According to transition-state theory on rev-vdW-DF2//r2SCAN+rVV10, the reaction Si2H6(g) → SiH3* + SiH3* (dissociative adsorption; SiH3 goes to the C atom and SiH3 to the Si atom) at an atom of a step's edge and a top atom bonded to it (bare Si and bare C) on 4H-polytype SiC, (000-1) surface with bilayer steps, remaining dangling bonds terminated by H (2.62 nm² cell) (remark: r2SCAN+rVV10 missed its lab check on barriers) has a log10 of the rate of crossing the barrier in s⁻¹ (from the gas at 1 Torr, per free site, 1100 °C) of 2.8, a log10 of the rate of crossing the barrier in s⁻¹ (from the gas at 1 Torr, per free site, 1350 °C) of 2.6 and a log10 of the rate of crossing the barrier in s⁻¹ (from the gas at 1 Torr, per free site, 1600 °C) of 2.5.